* HF-mediated Si–O bond scission in aqueous SiF3-OSn(OH)3 (a molecular model of tin silicate), 3 further explicit waters, etchant at 1 mol/L, associative path: LC-ωPBE-D3(BJ)/SMD//B3LYP-D4 (remark: this method missed its lab check; includes the metal's uptake of water; the metal may hold too few waters; forms with a further bridge, which can be much lower, were left out) relative Gibbs energy of intermediate 3 (adduct, 25 °C, separated reactants = 0) -52.3 kJ mol⁻¹, ΔG(separated reactants → TS4) at 25 °C (H transfer with Si–O bond breaking) -20.2 kJ mol⁻¹, relative Gibbs energy of the post-reaction complex (25 °C, separated reactants as zero) -43.4 kJ mol⁻¹
* Ni [Fm-3m, #225], self-supporting film (orientation (110), thickness 0.73 nm), 6 atomic layers, 300 K, current along [001]: RPBE on rescaled PBEsol geometries (remark: not checked against measurements) ballistic conductance per unit width 13.2 G₀/nm, ballistic conductance per unit cross-sectional area 1.36 ×10¹⁵ S/m², bulk-normalized ballistic conductance per area 0.770, relative conductivity σ/σ_bulk (constant-τ approximation, same τ for both) 0.726, percentage of ballistic conductance carried by majority-spin electrons 32 %
* reaction Ru(acac)2(CO)2* → Ru(CH3C(O)CC(CH3)O)(acac)(CO)2* + H* on Al-terminated RuAl(100), acac: acetylacetonate: harmonic transition-state theory on RPBE//rev-vdW-DF2 (remark: the barrier may be far too high, as the path may not begin at the reactant's lowest pose) lg(k_fwd/s⁻¹) at 200 °C -4.1, lg(k_fwd/s⁻¹) at 300 °C -1.3, lg(k_fwd/s⁻¹) at 400 °C 0.7
* the reaction Ti(CH3CH(CH3)O)4* → Ti(CH3CH(CH3)O)3(CH3C(CH3)O)* + H* on Si-terminated C54-TiSi2(111) precovered with 8.8 Si per nm², 1.82 nm² cell: r²SCAN+rVV10//rev-vdW-DF2 (remark: the same calculation in rev-vdW-DF2 missed its lab check on clean surfaces' barriers; the barrier may be too high, as the path starts above the reactants' lowest state; the search may have missed a lower arrangement of the layer) activation energy (E_a) relative to the adsorbed reactant state 1.69 eV, transition-state energy referenced to the vapour-phase reactant -0.20 eV
* hafnon (HfSiO4), N at the O position next to N at the O position, charge -1, spin 1/2, about C1 symmetry, nucleus: Hf with 7 O at 2.11 to 2.29 Å and 1 N at 2.14 Å, 2.14 Å from the atom with the most spin: HSE06 hybrid DFT (remark: this charge is never the stable one; the isotropic part lacks core polarization) smallest-magnitude principal value of the ¹⁷⁷Hf hyperfine tensor -19.4 MHz, ¹⁷⁷Hf principal hyperfine coupling constant (middle by magnitude) -21.7 MHz, principal component of A(¹⁷⁷Hf) with the largest absolute value -23.5 MHz
* Si3N4(0001) (β phase) covered by NH2 at 6.0 per nm² and NH at 6.0 per nm², etch step (*N)2(*NH)Si(NH2) + HI(g) → (*N)2(*NH)SiI + NH3(g) (HI replacing NH2), 1.50 nm² cell: r²SCAN+rVV10 (remark: this method missed its lab check on barriers; a higher saddle may lie on the way; the saddle covers only a later part of the step; the saddle may be that of another motion) activation energy E_a, referenced to the adsorbed state 1.94 eV
* excess nitrogen atom in a-Ta50Si20N30, mean over cells, without zero-point energy: RPBE on rescaled r²SCAN geometries (remark: not checked against measurements; the glass itself settled at a site, which makes this unsure; a learned potential made the glass) energy of solution per solute atom at the most favorable site with respect to gas-phase N2 -0.90 eV
* phosphorus substituted on a Ti site at the CSL interface between C54-type TiSi2(001) and N-terminated TiN(111), one solute atom per 1.38 nm², matched at 7:19 surface cells, rotated by 4.2°, TiN strained by -3.1% and -3.6%, with a the shortest axis and c the longest: r2SCAN meta-GGA (remark: not checked against measurements; an idealized interface, with no sites tried inside the TiN; the fracture surfaces are metastable; the conductor would break within itself first) free surface segregation energy, bulk TiSi2 substitutional site → TiSi2 fracture surface (negative when surface-bound) -6.26 eV
* a-In2O3, O atom (neighbours In at 2.08 Å (which has 4 O), In at 2.11 Å (5 O), In at 2.17 Å (6 O)), defect-free, quenched sample 7: r2SCAN meta-GGA (remark: not checked against measurements; a learned potential made the glass) O 1s binding energy shift in the initial-state approximation, relative to the O mean in the pristine film -0.25 eV
* non-crystalline In–Ga–Zn oxide with [In]:[Ga]:[Zn] = 1:3:2, O atom (bonded to 3 Ga and 1 Zn; to 2 Ga and 1 Zn without the defect; 3.77 Å from the defect) at interstitial H (charge +1; as a hydroxyl; nearest metals Ga at 2.4 Å, Zn at 2.6 Å, In at 3.0 Å, Ga at 3.1 Å and Zn at 3.3 Å): r2SCAN meta-GGA (remark: not checked against measurements; a learned potential made the glass; without the cell's charged background, about 0.2 eV higher per unit of positive charge; with the core hole its sign may differ) O 1s binding energy shift in the initial-state approximation, relative to the O mean in the pristine film 0.55 eV, O 1s binding energy shift in the initial-state approximation, relative to the same atom without the defect 0.24 eV
* adsorbate-free InP(110), band of the symmetric Mo-O stretch of O bonded to In and Mo (one mode per cell) at the reacting site after the step MoO2Cl2 → MoO2Cl* + Cl*, 1.5 nm² cell: rev-vdW-DF2 (remark: not checked against measurements; the product may have lower forms) infrared band strength per cell for out-of-plane polarisation 0.1 km/mol
* W2N [I41/amd, #141], free-standing [001] nanowire (d = 0.59 nm), 18 atoms per repeat, as W12N6: r2SCAN meta-GGA (remark: not checked against measurements; magnetic here, unlike the bulk, perhaps spuriously) per-atom excess energy E_exc vs. bulk (0 K) 1.394 eV per atom, energy relative to bulk, normalised to the nominal surface area (T = 0 K) 2.74 J m⁻²
* amorphous In-Ga-O with In:Ga = 1:1, O atom (bonded to 2 In and 1 Ga at 1.81 to 2.17 Å), defect-free, quenched sample 6: HSE06 on r²SCAN geometries (remark: such values missed their lab check; a learned potential made the glass) ¹⁷O C_Q 4.89 MHz
* 4H-SiC [P63mc], Be on Si's site, 4H polytype, charge -2, on the Si site with 4 C at 1.89 to 1.90 Å, atom: Si with 4 C at 1.83 to 1.91 Å, 3.0 Å from the defect: HSE06 ΔSCF on r²SCAN geometries (remark: such values missed their lab check; the frozen core may make Si's shifts 10 to 20% too large) Si 2p XPS chemical shift vs. the equivalent site in the defect-free crystal -0.98 eV, ΔE_B(Si 2p) relative to the perfect-crystal Si site average -0.96 eV
* reaction RhCl(CO)2* → Rh(CO)2* + Cl* on Si-terminated MnP-type RhSi(011) (axes b < a < c) precovered with 3.8 N(CH3)2 per nm², 1.58 nm² cell: harmonic transition-state theory on optB88-vdW//rev-vdW-DF2 (remark: the same calculation in rev-vdW-DF2 missed its lab check on clean surfaces' barriers; the saddle has no imaginary mode on a rigid slab; may be too fast, as any rise to the separated fragments isn't counted) lg(k_fwd/s⁻¹) at 200 °C 10.2, lg(k_fwd/s⁻¹) at 300 °C 10.7, lg(k_fwd/s⁻¹) at 400 °C 11.1, log10 γ (reaction probability per gas-phase collision with the surface, no blocking by the layer, 300 °C) 0.0
* IrSi [Pnma], dissolved Pd, rich limits set by the pure elements or spontaneous vacancies, ignoring other compounds: RPBE on r²SCAN geometries (remark: not checked against measurements) equilibrium E_a for interstitial diffusion from the ground-state site, Ir-rich 3.18 eV, equilibrium E_a for interstitial diffusion from the ground-state site, Si-rich 4.50 eV
* YAl3N4 [Cm], Pt on Y's site, an ordered alloy: r2SCAN meta-GGA (remark: the spin is unsure) μ_Pt in the PAW sphere at defect charge state q = +2 0.32 μ_B, μ_Pt in the PAW sphere at defect charge state q = 0 0.37 μ_B, μ_Pt in the PAW sphere at defect charge state q = -2 0.37 μ_B
* SiH2I2(ad) → SiHI2(ad) + H(ad) on Ni/Si-terminated NiSi(111) precovered with PF3 at 2.6 × 10¹⁴ cm⁻², 1.16 nm² cell: harmonic transition-state theory on rev-vdW-DF2 (remark: this method missed its lab check on clean surfaces' barriers; the barrier may be too high, as the path starts above the reactants' lowest state; the layer rearranges into a higher form than its reference, and a lower one may exist; any barrier to entering the layer is left out) log10 γ (reaction probability per gas-phase collision with the surface, no blocking by the layer, 300 °C) -6.0
* bare Ru(0001) surface, band of the C-H stretch of CH2 bonded to C and three Ru (the lower in wavenumber of 2 such; one mode per cell) at the reacting site after the step ZnEt* → Zn* + Et* (earlier: ZnEt2 dissociates at its bond to Et), 1.0 nm² cell: rev-vdW-DF2 (remark: such values missed their lab check in r2SCAN+rVV10; the product may have lower forms) harmonic normal-mode frequency 2314 cm⁻¹
* amorphous Ga-Zn-O with Ga:Zn = 1:5, H atom (neighbours Ga at 1.60 Å (which has 3 O), Zn at 1.93 Å (3 O); nearest O at 2.77 and 2.82 Å) at an O vacancy holding one H (charge +1; as H on metal; the missing O was bonded to 1 Ga and 3 Zn; nearest metals Ga at 1.8 Å, Zn at 2.0 Å, Zn at 2.5 Å, Zn at 2.7 Å and Ga at 3.2 Å): r2SCAN meta-GGA (remark: such values missed their lab check, which had only other elements; a learned potential made the glass) electric quadrupole coupling constant C_Q of the ²H nucleus 0.068 MHz, electric field gradient asymmetry parameter 0.21
* an O vacancy near the interface of HfO2 on GaAs(110), 0.8 Å into the amorphous HfO2 from interface 1, the upper (110) face of GaAs against HfO2, at a site bonded to 1 Ga + 2 Hf: HISS (remark: one site in one model; not converged with the cell's size; the same calculation in HSE06 missed its lab check) effective correlation energy U for defect charge q = 0 1.55 eV, effective correlation energy U for defect charge q = -1 -0.20 eV
* the gas-phase ligand exchange TaH3Cl2 + BH3 → TaH4Cl + BH2Cl: ωB97X-D3(BJ) R_Ta–Cl (reacting bond in reactant 1) 2.26 Å, MBO of the reacting Ta–Cl bond in reactant 1 1.21, Ta partial charge in the first reactant (Hirshfeld scheme) 0.52 e, R_B–H (reacting bond in reactant 2) 1.20 Å, MBO of the reacting B–H bond in reactant 2 0.98, q_Hirshfeld(B) in reactant 2 0.18 e
* cubic Sc2O3 [Ia-3, #206], Mg at the Sc position next to N at the O position, in its lowest form at each charge: HSE06 hybrid DFT (remark: the supercell may bias an open shell's anisotropy; it may have changed its form; not checked against measurements) formation energy relative to the unstrained crystal at -2% biaxial strain in the (001) plane, most stable orientation, defect charge +1, Fermi energy at the valence band edge -137 meV
* F_O in amorphous In-Ga-Zn-O (In:Ga:Zn = 1:4:1), at an O site originally bonded to Ga at 1.81 Å, Ga at 1.93 Å, Ga at 1.94 Å: HSE06 hybrid DFT (remark: a learned potential made the glass; not checked against measurements; one site in one model) Fermi level, counted upwards from the conduction band minimum, at which the ion takes two electrons and parts into a neutral O vacancy and a distant ion (charge +1) 0.20 eV
* amorphous Ga-Zn-O with Ga:Zn = 1:2, O atom (neighbours Zn at 1.95 Å (which has 3 O), Zn at 1.99 Å (4 O), Ga at 2.06 Å (5 O), Zn at 2.11 Å (5 O); 2.63 Å from the defect) at an O vacancy (charge +2; the missing O was bonded to 4 Zn; nearest metals Zn at 2.2 Å, Zn at 2.6 Å, Zn at 2.8 Å, Ga at 3.1 Å and Zn at 3.3 Å): r2SCAN meta-GGA (remark: such values missed their lab check; a learned potential made the glass; includes a lasting rearrangement of the glass; the sign means little, as η is near 1) ¹⁷O C_Q 2.41 MHz, electric field gradient asymmetry parameter 0.89
* hydroxylated α-Al2O3(0001) (15.3 bridging OH/nm²), O atom (bonded to C and Nb; accepting 2 H bonds from O; one of 5 alike) of intact adsorbed Nb(OEt)5, coverage 0.73 per nm²: r²SCAN on r²SCAN+rVV10 geometries net Bader charge of the oxygen atom in the ground state -1.20 e, O Bader charge (core-hole state, incl. hole charge) -0.73 e, adsorbate's uptake of Bader electrons in response to core ionisation (overstates the charge transfer) 0.13, max–min spread in initial-state O 1s chemical shifts among like atoms 0.34 eV
* hexagonal La2O3(0001) hydroxylated to 10.0 OH groups/nm², surface O atom (bonded to O and 5 La; 3.4 Å below the adsorbate-free surface's top heavy atom) beside reacted Cl2 (split into 2 × Cl (on La)), coverage 0.83 per nm²: HSE06 ΔSCF on r²SCAN+rVV10 geometries (remark: its lab check passed, but had no case like this; one of several forms of this termination; the surface is metastable, as it has a lower form; other products may be lower; a little less sure, as it converged slowly) BE(O 1s) relative to E_vac of the surface prior to adsorption (single-line experimental calibration) 534.95 eV
* WN [Pm-3m, #221], Br bound to the N vacancy, Br next to 4 W and 8 N, including the vacancy's formation, Br taken from Br2 gas, removed N referred to the pure element: r2SCAN meta-GGA (remark: not checked against measurements; the small cell strains the trapped impurity, raising its energy) dissolution energy neglecting zero-point vibrations 5.40 eV, ZPE-corrected solution energy 5.44 eV
* single W adatom on Cu-substituted Al(111) (Cu in 1/4 of the top layer): RPBE (remark: the same calculation in r2SCAN+rVV10 missed its lab check on metal adatoms; the adatom is metastable, as it's lower once it enters or rearranges the surface; the added element's arrangement is assumed) adatom binding energy relative to the free atom (negative = bound) -3.237 eV
* bare rutile GeO2(110), ordered monolayer of the thiol C8H18S (R-SH → RS* + H*, R = octyl, H* on a surface anion): optB88-vdW on rev-vdW-DF2 geometries (remark: not checked against measurements; sensitive to the slab's thickness; a small difference, which magnifies errors; at one density or more, not every molecule is bonded to the surface; at one density or more, protons moved, so the layer isn't quite the equation's product) incremental reaction energy per added molecule (3.74 → 4.20 nm⁻², negative if exothermic) -1.3 eV
* non-crystalline In–Ga–Zn oxide with [In]:[Ga]:[Zn] = 1:2:1, In atom (bonded to 6 O at 2.09 to 2.22 Å), defect-free, quenched sample 5: HSE06 on r²SCAN geometries (remark: such values missed their lab check, which had only other elements; a learned potential made the glass) ¹¹⁵In C_Q -131 MHz
* non-crystalline In–Ga–Zn oxide with [In]:[Ga]:[Zn] = 2:1:3, O atom (neighbours Ga at 1.89 Å (which has 5 O), In at 2.07 Å (5 O), In at 2.13 Å (6 O)), defect-free, quenched sample 4, 1 eV broadening, energy scale calibrated to ZnO's measured peak: r²SCAN with half a core hole (remark: such values missed their lab check; a learned potential made the glass) photon energy at which the O K-edge absorption cross section first reaches 0.25 Mb 532.09 eV, O K-edge XAS centroid (528–548 eV) 538.90 eV, E_peak (O K-edge XAS, peak 1 of 2) 534.3 eV, O K-edge photoabsorption peak location (no. 2 of 2) 538.1 eV